First-principles data

At the LDA level, CrCo2CuO4 (C2/m) (-0.5% biaxial strain in the (001) plane) shows a calculated band gap Eg of 0.00 eV.
According to r2SCAN, MnFeCo2Ni4 (Pmm2) (-2% uniaxial strain along [100]) has a calculated band gap Eg of 0.00 eV.
At the r2SCAN level, cubic perovskite SnBaO3 (-1.5% biaxial strain in the (111) plane) shows a calculated band gap Eg of 1.79 eV. In the lab, unstrained SnBaO3 (perovskite, Pm-3m) shows a band gap of 3.1 eV.
According to r2SCAN, a sheet of MnFeBr4 (+4% uniaxial strain in its plane, at right angles to a shortest lattice vector, other dimensions held) (remark: doubtful: the cells may be in different spin or electronic states, so their differences needn't come from the stated change) has a calculated band gap Eg of 0.83 eV.
According to PBEsol, AlMn3Mg2Se8 (R-3m) (+2% biaxial strain in the (11-20) plane) has a calculated band gap Eg of 0.00 eV.
At the GW (G0W0 from PBE) level, ordered InP0.5As0.5 (P-4m2) shows a calculated band gap Eg of 0.60 eV.
At the HSE06@PBE level, ordered Mg0.25Cd0.25Zn0.5O (Pm) (+2% uniaxial strain along [001], other dimensions held) shows a calculated band gap Eg of 2.35 eV.
At the PW91 level, Sn2Pb3S4Se (Cm) (remark: doubtful: the gap is so narrow that the bands may be crossed or inverted) shows a calculated band gap Eg of 0.08 eV.